Calculated properties

With r2SCAN+U, we obtain for FePtO4 in Cmmm, orthorhombic an elastic constant (C11) of 486 GPa, an elastic constant (C12) of 32.2 GPa, an elastic constant (C13) of 123 GPa, an elastic constant (C22) of 305 GPa, an elastic constant (C23) of 154 GPa and an elastic constant (C33) of 458 GPa.

Calculations on Ca2Mg3Cu2 in Cmmm, orthorhombic with r2SCAN (remark: metallic, and in good metals electrons carry most of the heat) yield a bulk over shear modulus of 2.05, a longitudinal sound speed of 4.70 km/s, a transverse sound speed of 2.56 km/s, a mean sound speed of 2.85 km/s, a Debye temperature of 297 K and a minimum lattice thermal conductivity of 0.67 W/(m K).

With r2SCAN, we obtain for La2Pt2Au3 in C2/m, monoclinic an interband ε2 (3 eV) of 14 and an interband ε2 (5 eV) of 8.4.

With r2SCAN, we obtain for Rh2SnSb in P2_1/m, monoclinic a colour CIELAB (L*) of 78, a colour CIELAB (a*) of 1, a colour CIELAB (b*) of 6 and a colour CIELAB (C*) of 6.